DFT-r2SCAN gives W$_{2}$Ru$_{6}$AlGa$_{3}$ [I4mm, No. 107] a bulk modulus B of 245 GPa.